Within LAK on r²SCAN geometries, an O atom (neighbours Ga at 1.77 Å (which has 4 O), Zn at 1.94 Å (4 O), In at 2.15 Å (5 O); 1.8 Å from the defect) at an O vacancy (charge +2; the missing O was bonded to 1 In, 1 Ga and 1 Zn; nearest metals Ga at 2.2 Å, In at 2.3 Å, Zn at 2.3 Å, Zn at 2.7 Å and Zn at 3.2 Å) in amorphous phase of InGaZnO4 (3 K/ps quench) (remark: such values missed their lab check; a learned potential made the glass) is found to have an electric quadrupole coupling constant C_Q of the O-17 nucleus of 3.90 MHz and an asymmetry parameter of the nuclear quadrupole interaction of 0.70.